## La2Rh2Ag (P2/m), +1.2% biaxial strain in the (001) plane
PBEsol results
remark: doubtful: it relaxed to a cell whose proportions differ from the given one's by over 8%
lowest optical phonon frequency at Γ (imaginary shown as negative): 45.36 cm-1

## NiAs-type ScTe, ε_biax = +2% in the (11-20) plane, all other strains zero
LDA results
lowest optical phonon frequency at Γ (imaginary shown as negative): 116.0 cm-1

## MgZnY4O8 (F-43m)
PBEsol results
mean atomic volume: 14.1 Å3/atom

## monoclinic barium silver bismuth telluride (BaAgBiTe3) (P2_1/m)
mTASK results
remark: doubtful
hole eff. mass (directional harmonic avg.): 0.782 m_0